Calculated properties

Calculations on BaSrCo2Ga2Sn4 (space group Amm2) (on the lattice of BaSrPt2Ga2Sn4) with PET-OMat-S (machine-learned potential) (remark: without LO-TO splitting) yield a highest phonon wavenumber at q = 0 (without LO–TO splitting) of 222 cm-1.
With DFT-PBEsol, we obtain for HfPdAgAl (space group F4̄3m) (at 20 GPa) (remark: without LO-TO splitting) a highest phonon wavenumber at q = 0 (without LO–TO splitting) of 284 cm-1.